First-principles data

Q: What does r2SCAN give for Na2Pd4As2Cl (R-3m)?
A: The atomic volume is 19.8 Å^3/atom.